Calculated properties

Calculations on W₂Pb₂S₅Se₃ in P3m1 with r2SCAN+rVV10 yield an atomic volume of 22 Å3/atom.